Computed values

When the (001) surface of Bi2HgTa5 (P4/mmm) is calculated with r2SCAN, the work function is 4.32 eV.